DFT results

bare rutile SnO2(110), etch step NF3(g) → 2 F (each on 1 Sn) + NF (on 1 O) (NF3 breaking its N-F bond), 1.29 nm² cell by r2SCAN+rVV10 (remark: sensitive to the slab's thickness; charges from the smooth valence density) => Bader charge of the reacting Sn atom at the transition state 2.56 e, Bader charge of the reacting O atom at the transition state -1.18 e, Bader charge of the reacting N atom at the transition state 0.93 e, Bader charge of the reacting F atom at the transition state -0.46 e